DFT results

Task: estimate the PBEsol ΔSCF on r²SCAN+rVV10 geometries result for a surface Ga atom (bonded to H and 3 O; 0.2 Å below the adsorbate-free surface's top heavy atom) beside reacted SiHMe3 (split into C3H9Si (on O) and H (on Ga)) on clean β-Ga2O3(010) surface (coverage = 0.73/nm2) (remark: its lab check passed, but had no case like this; the surface is metastable, as it has a lower form; other products may be lower).
Answer: Ga 2p3/2 core-level shift with respect to the substrate line -0.36 eV